DFT results

[HSE06] Ge₄Se₃S in P-1, tin-on-germanium substitution (Sn_Ge), chemically ordered alloy, 2i lattice site, coordination shell of 1 S and 2 Se with mean radius 2.53 Å: nearest-neighbour Sn–S distance, charge state 0 = 2.63 Å, displacement of Sn from the lattice site in charge state 0 = 0.18 Å